DFT results

Compound  Space group  Functional  Vacuum work function [eV]
Sr₂ZnSi₃(012) surface  Fmmm, no. 69  r²SCAN  3.50